Q: What does DFT (PBE) give for an ultrathin sheet of hafnium(IV) sulfide (HfS2) (on the lattice of PtS2)?
A: The computed electronic band gap is 1.06 eV.